Formula; Space group; Method; Remark; Result
GdPaRu2; P4/mmm; r²SCAN; -; ΔEf -0.44 eV/atom
Fe3Ni4Ir; C2/m; r²SCAN; -; "ρ × λ (worst axis) 12.2 ×10⁻¹⁶ Ω m²; transport spin polarization 46 %"
Sr2AgIn4Ga3; P-4m2; r²SCAN; -; "colour parameter L* 83; color coordinate a* 1; b* value 2; CIELAB chroma C* 2"
SrIrPd2Ga4; R-3m; r²SCAN; -; "colour parameter L* 78; color coordinate a* -4; b* value 12; CIELAB chroma C* 13"
K3Y3ZrTe8; R-3m; r²SCAN+rVV10; -; "Bader partial charge averaged over K sites 0.80 e; Bader partial charge averaged over Y sites 1.87 e; Bader partial charge averaged over Zr sites 1.88 e; Bader partial charge averaged over Te sites -1.24 e"
LaYIr2Al; Imm2; r²SCAN; -; "EFG tensor eigenvalue Vzz for Al 4.51 ×10²¹ V/m²; EFG asymmetry (Al) 0.46; Al NQCC (absolute value) 16.0 MHz; max. NQR freq. (Al) 4.62 MHz"
Ba2Au7In; P-4m2; r²SCAN; -; "avg. Bader vol. (Ba) 26.1 Å^3; avg. Bader vol. (Au) 24.8 Å^3; avg. Bader vol. (In) 21.6 Å^3"
NaSCN·2H2O; P-1; r²SCAN+rVV10 shifted to the HSE06 gap; -; "refractive index at 589 nm for light polarized at 31° to b 1.53; refractive index at 589 nm for light polarized at 24° to a 1.54; refractive index (589 nm, 34° from c) 1.94"
Y2Co2Zn3; C2/m; r²SCAN; -; magnetization M 0.00 Bohr magnetons per atom
Mn4CrSe8; R-3m; r²SCAN + SOC; -; spin-only magnetisation 0.75 T
KTaN2; I-42d; r²SCAN; -; "in-plane (ab) electron effective mass 0.67 m_e; effective electron mass in the c direction 2.1 m_e"
Y2Rh3Ga5; Ibam; r²SCAN; -; "colour parameter L* 75; color coordinate a* 1; b* value 7; CIELAB chroma C* 7"
La2Sc2BiSb; I4mm; r²SCAN+rVV10; -; "volume dependence of the magnetic moment, ∂ln m/∂ln V 0.44; incompressibility K 62.0 GPa"
Co2Zn; I4/mmm; r²SCAN; -; "cobalt 3d density of states at the Fermi energy per eV per cobalt atom 0.99; zinc 3d density of states at the Fermi energy per eV per zinc atom 0.021"
RuIrPdPt; P4mm; r²SCAN; -; "colour parameter L* 91; color coordinate a* 1; b* value 3; CIELAB chroma C* 3"
Bi2MgIrO6; P21/c; r²SCAN; -; "6s-projected electron count per Bi site in the occupied bands 1.8; centroid of the occupied Bi 6s PDOS (EF = 0) -9.60 eV; 6p-projected electron count per Bi site in the occupied bands 1.3; centroid of the occupied Bi 6p PDOS (EF = 0) -4.93 eV; 5d-projected electron count per Ir site in the occupied bands 6.7; centroid of the occupied Ir 5d PDOS (EF = 0) -3.54 eV"
Nd5Ir2; C2/c; r²SCAN; metallic, and in good metals electrons carry most of the heat; "Wiedemann–Franz estimate of κe at T = 300 K 3.5 W/m-K; K/G 3.04; speed of sound (longitudinal) 3.04 km s⁻¹; sound velocity vT (shear mode) 1.45 km s⁻¹; mean sound velocity vm 1.63 km s⁻¹; characteristic Debye temperature Θ 158 K; κL,min 0.35 W/m-K"
CaTi4O8; P-1; r²SCAN+U; -; "C11 290 GPa; C12 55.3 GPa; C13 30.4 GPa; C22 245 GPa; C23 38.4 GPa; C33 110 GPa"
Sr2MgAl; P4/mmm; r²SCAN; -; "real part of the dielectric constant at a wavelength of 633 nm -7.4; imaginary relative permittivity (2nk) at 633 nm 13"
Ca3P6O6N8; P-3; r²SCAN shifted to the HSE06 gap; -; "direct absorption edge (α = 1 μm⁻¹) 6.37 eV; theoretical blueshift of the absorption onset from the bandgap 0.60 eV; direct absorption edge (α = 10 μm⁻¹) 6.94 eV; absorption coefficient at 589 nm from direct transitions 0.00 per μm; ideal solar cell efficiency η (thickness L = 0.5 μm, direct absorption) 0.0 %"
Ca3Cu2Al2; Pbcm; r²SCAN; -; "calcium 3d density of states at the Fermi energy per eV per calcium atom 0.42; copper 3d density of states at the Fermi energy per eV per copper atom 0.10; aluminum 3p density of states at the Fermi energy per eV per aluminum atom 0.68"
C6H18N2O10Te2V2; P21/c; r²SCAN+U+rVV10; -; "theoretical lowest direct bandgap 3.28 eV; theoretical Eg (with SOC) 3.25 eV; theoretical Eg^dir (with SOC) 3.27 eV"
AgAu6Sn2; C2/m; r²SCAN; -; "volume-normalised absorption cross-section of a small spherical particle in water over 400–700 nm 17 μm²/μm³; volume-normalised absorption cross-section of a small spherical particle in water over 700–1350 nm 3.0 μm²/μm³"
O; P42/mnm; r²SCAN+rVV10; -; ΔEf -0.08 eV/atom
V2Ir2Pd; P4/mbm; r²SCAN; -; ΔEf -0.41 eV/atom
TaWB3; Cmcm; r²SCAN; -; bulk modulus K 334 GPa
Sr4CoO6; R-3c; r²SCAN+U; -; "in-plane (ab) electron effective mass 3.3 m_e; effective electron mass in the c direction 4.1 m_e"
CdCr2PaO8; I-4m2; HSE; -; maximum absolute local magnetic moment on Cr (atomic-sphere integration) 1.51 Bohr magnetons
LiPbYCl6; P-31c; r²SCAN+rVV10; -; "distance between the nearest lithium and chlorine atoms 2.56 Å; distance between the nearest yttrium and chlorine atoms 2.64 Å; distance between the nearest lead and chlorine atoms 2.89 Å"
Sc5SeS4; R-3m; r²SCAN; -; "Bader partial charge averaged over Sc sites 1.62 e; Bader partial charge averaged over Se sites -1.47 e; Bader partial charge averaged over S sites -1.65 e"
SrSn(AsO4)2; C2/m; HSE; -; "theoretical lowest direct bandgap 4.76 eV; theoretical Eg (with SOC) 4.63 eV; theoretical Eg^dir (with SOC) 4.76 eV"
Ag5Sc2Cl12; C2/m; r²SCAN+rVV10; -; "avg. Bader vol. (Ag) 18.9 Å^3; avg. Bader vol. (Sc) 9.6 Å^3; avg. Bader vol. (Cl) 27.5 Å^3"